Computed values

Crystal, Symmetry, System, Method, Result
CuAu-type PtNi, -, spins ferromagnetic, DFT-PBEsol, average volume per atom 12.8 Å3/atom
Ag2MgSiTe4, Fmm2, -, SevenNet-0 (machine-learned potential), energy relative to the ordered I-4 structure 5.358 meV/atom